First-principles data

## InB3N4 (Cm)
HISS results
calculated lowest direct band-gap energy E_dir: 2.949 eV